Calculated properties

* tetragonal barium titanate [P4mm], Na interstitial (Na(i)): HSE06 + a hydrogenic model with r2SCAN's band mass (remark: the perfect host is probably unstable at 0 K; a lower state may be missing; the host's gap is unsure; this method missed its lab check) (0/+1) level relative to the valence band maximum 3.37 eV, (0/+1) level's depth below the conduction band minimum 0.00 eV
* BN [F-43m], Co on B's site: DD-RSH-CAM (remark: less sure for a partly filled d or f shell; this method missed its lab check) (0/+1) level relative to the valence band maximum 0.55 eV, (0/+1) level's depth below the conduction band minimum 5.99 eV, (−1/0) level relative to the valence band maximum 2.39 eV, (−1/0) level's depth below the conduction band minimum 4.15 eV
* wurtzite cadmium sulfide [P6_3mc], C on the Cd site (C(Cd)): DD-RSH-CAM (+1/+2) level relative to the valence band maximum 1.38 eV, (+1/+2) level's depth below the conduction band minimum 1.43 eV, (0/+1) level relative to the valence band maximum 2.66 eV, (0/+1) level's depth below the conduction band minimum 0.15 eV
* bixbyite indium oxide [Ia-3], Pt interstitial (Pt(i)): r2SCAN with HSE06 band edges + a hydrogenic model with r2SCAN's band mass (remark: a lower state may be missing; spin-orbit coupling matters here, and is left out; less sure for a partly filled d or f shell; the host's gap may be too narrow) (+1/+2) level relative to the valence band maximum 2.50 eV, (+1/+2) level's depth below the conduction band minimum 0.10 eV, (0/+1) level relative to the valence band maximum 2.58 eV, (0/+1) level's depth below the conduction band minimum 0.03 eV
* hexagonal molybdenum disilicide, Li interstitial (Li(i)): DD-RSH-CAM + a hydrogenic model with r2SCAN's band mass (remark: an unsure finite-size correction; a lower state may be missing; this method missed its lab check) (0/+1) level relative to the valence band maximum 0.36 eV, (0/+1) level's depth below the conduction band minimum 0.00 eV
* GaAl7N8 [Cm], Ta interstitial (Ta(i)), ordered phase of the alloy: DD-RSH-CAM (remark: a lower state may be missing; not converged with the cell's size; spin-orbit coupling matters here, and is left out; less sure for a partly filled d or f shell; a charge may not be stable; this method missed its lab check) (0/+1) level relative to the valence band maximum 4.39 eV, (0/+1) level's depth below the conduction band minimum 1.60 eV, (−1/0) level relative to the valence band maximum 4.50 eV, (−1/0) level's depth below the conduction band minimum 1.49 eV
* 2H-tungsten diselenide [P6_3/mmc], Ag on the W site (Ag(W)): HSE06 hybrid DFT (remark: less sure for a partly filled d or f shell; a lower state may be missing) (0/+1) level relative to the valence band maximum 0.22 eV, (0/+1) level's depth below the conduction band minimum 1.29 eV, (−1/0) level relative to the valence band maximum 0.62 eV, (−1/0) level's depth below the conduction band minimum 0.89 eV, (−2/−1) level relative to the valence band maximum 1.18 eV, (−2/−1) level's depth below the conduction band minimum 0.33 eV
* silicon atom replacing selenium in a free-standing 1T-PtSe2 monolayer: r2SCAN+rVV10 + spin-orbit coupling (remark: such values missed their lab check) (0/+1) level relative to the valence band maximum -0.20 eV, (0/+1) level's depth below the conduction band minimum 1.60 eV, vacuum-referenced (+1/0) charge transition level -5.95 eV, (−1/0) level relative to the valence band maximum 1.31 eV, (−1/0) level's depth below the conduction band minimum 0.09 eV, vacuum-referenced (0/-1) charge transition level -4.44 eV